{"compound": "NiCuIn3", "space_group": "P3m1", "method": "r²SCAN+rVV10", "bulk modulus K [GPa]": 101}